DFT results

- Lu₂BiAsO₈ (C2, no. 5): r2SCAN (remark: doubtful) hole conductivity effective mass (directional harmonic mean) 1.864 m₀